Calculated properties

With PET-OMat-S (machine-learned potential), we obtain for Mn3CoSi (space group P213) an incompressibility of 167 GPa. Calculations on a neutral vacancy on the Te sublattice (V_Te) in TiPd9Te2 (space group P4/mmm) (24-atom supercell) with HSE06 hybrid DFT yield an average DOS within approximately ±0.4 eV of the Fermi level of 0.510 states/eV per atom. With SOGGA, we obtain for a neutral vacancy on the Zn sublattice (V_Zn) (site 2 of 2) in HZn2BO4 (space group P21) (32-site supercell, all Δμ = 0 relative to the elemental phases) (remark: doubtful: it includes the strain energy of another functional's geometry) a formation enthalpy of 5.9 eV. Calculations on a neutral vacancy on the Ge sublattice (V_Ge) (site 7 of 8) in ordered GeS0.5Se0.5 (space group Cm) (48-atom supercell) with DFT (PBEsol) yield a mean radial displacement of the defect's first coordination shell (positive outward) of 0.039 Å and a maximum host-atom displacement of 0.128 Å. Calculations on the (010) facet of CuGa2AsSe2 (space group Cmc21) (6.8 Å thick layer) with vdW-DF yield a calculated Eg (direct) of 1.195 eV. With DFT-LDA, we obtain for an I-on-Te substitution (I_Te) (next to 1 Cd and 3 Hg) in ordered Cd0.75Hg0.25S0.5Te0.5 (space group R3m) (1/8 substitution) (remark: doubtful: it includes the strain energy of another functional's geometry) an energy of substitution of -0.2 eV. With HSE06 hybrid DFT, we obtain for a (110)-oriented film of ScAg8Zn2 (thickness ≈ 8 Å, indices referred to the ordered cell, Au substituted for the outermost Ag) a calculated Eg of 0.0 eV. Calculations on a Sn-on-In substitution (Sn_In) (site 1 of 4) in ordered InP0.875As0.125 (space group Pmmm) (1/16 substitution) with DFT (PBEsol) yield an energy of substitution of -0.2 eV. With SevenNet-0 (machine-learned potential), we obtain for the (100) facet of NbW2Mo8 (space group C2/m) (11.2 Å thick layer) an E_surf of 3.7 J/m^2. With r2SCAN meta-GGA, we obtain for the (10-10) facet of Mn2ZnC (space group P63/mmc) (9.7 Å thick layer) a calculated Eg of 0.0 eV. With r2SCAN meta-GGA, we obtain for Mg substituting for Cu in SrCu4As2 (space group P42/mnm) (1 in 16) an average DOS within approximately ±0.4 eV of the Fermi level of 0.220 states/eV per atom. With DFT (PBEsol), we obtain for a (001) film of Pb8Te (about 10 Å thick, with Ge for the outermost Pb) a work function φ of 4.6 eV. With MACE-MPA-0+D3(BJ) (machine-learned potential), we obtain for KAg2VO4 (space group I-42m) a V/N of 15 Å³/atom. With DFT (PBEsol), we obtain for the (11-20) facet of MoN2 (space group P-6m2) (14.4 Å thick layer) a work function φ of 3.4 eV. Calculations on the (001) facet of VPt5Ni6 (space group Immm) (16.9 Å thick layer) with r2SCAN meta-GGA yield an average DOS within approximately ±0.2 eV of the Fermi level of 1.357 states/eV per atom. With r2SCAN+rVV10, we obtain for a Ni-on-Pt substitution (Ni_Pt) in Ir2Pt (space group Cmcm) (1/12 substitution) an average DOS within approximately ±0.4 eV of the Fermi level of 1.134 states/eV per atom.